Crystal & Symmetry & Theory & Heat of formation [eV per atom] \\
\hline
Li$_{4}$CoFeO$_{6}$ & No. 8 & r2SCAN meta-GGA & -1.7 \\